Computed values

## Be3Cd3SeTe5 in P3m1
r2SCAN results
mean electron effective mass: 0.18 electron masses